Computed values

According to r2SCAN, LaGaO2 (space group C2/m) has a ρ of 5.61 g/cm3, a formation energy ΔEcp relative to the most competing phases of 41 meV/atom, a cohesive energy Ec of 5.86 eV per atom and a total DOS at the Fermi energy of 0.18 per eV per atom.
According to r2SCAN, Ni3(PO4)2 (space group P21/c) has a ρ of 3.97 g/cm3, a formation energy ΔEcp relative to the most competing phases of 28 meV/atom and a cohesive energy Ec of 5.21 eV per atom.
At the r2SCAN level, Ba3FeWN5 (space group Pnnm) shows an E_f of -0.9 eV per atom.
According to r2SCAN, Cu4Ti3O8 (space group R-3m) has a calculated bandgap of 0.9 eV.
According to r2SCAN, Ni2Pd6Sb (space group C2/m) has an E_f of -0.2 eV per atom.
According to r2SCAN, Ni3Sn (space group P6_3/mmc) has an E_f of -0.1 eV per atom. In the lab, it shows a formation enthalpy of -99.6 kJ/mol (LT, 298 K, nominal composition Ni0.74Sn0.26, tin solution calorimetry).
At the r2SCAN+rVV10 level, MgGeBi2 (space group R3m) shows a volume of 31 A^3/atom.
According to r2SCAN, ordered MnSn0.5Ge0.5 (space group P2_1/m) has a ρ of 6.95 g/cm3, a formation energy ΔEcp relative to the most competing phases of 59 meV/atom, a cohesive energy Ec of 3.48 eV per atom and a total DOS at the Fermi energy of 0.43 per eV per atom.